Within optB88-vdW//PBE0-D3(BJ), the gas-phase reaction Rh(CH2CHCH2)3 → Rh(CH2CHCH2) + CH2CHCH2CH2CHCH2 (remark: not checked against measurements) is found to have a heat of reaction, ΔH, at 298 K of 230.2 kJ/mol. the gas-phase reaction Ga(mmp) → Ga + mmp (mmp: 1-methoxy-2-methyl-2-propoxo) was studied in ωB97M-V//PBE0-D3(BJ) (remark: not checked against measurements), where its bond dissociation enthalpy at 298 K equals 420.7 kJ/mol, its ΔG (298 K, 1 bar) equals 381 kJ/mol, its ΔG (500 K, 1 bar) equals 353 kJ/mol and its ΔG (700 K, 1 bar) equals 324 kJ/mol. Within rev-vdW-DF2, an ordered monolayer of the phosphonic acid C6H7O3P (R-PO(OH)2 → RPO3H* + ½ H2, R = phenyl) on bare (0001)-oriented ruthenium surface (3.97 molecules per nm², 2 per cell) (remark: not checked against measurements) is found to have a grafting energy per molecule from the vapour onto the ungrafted surface (favourable when negative) of -2.44 eV, a ΔE_rxn per unit area (vs uncoated surface + gas, negative if exothermic) of -9.7 eV/nm² and a substrate workfunction (WF) before SAM deposition of 5.34 eV. Within G0W0@r2SCAN + r2SCAN relaxation energies, Cl_{C} in diamond (carbon) (remark: the host's gap may be too narrow; not converged with the cell's size; not checked against measurements) is found to have a (0/+) CTL above the VBM of 2.94 eV.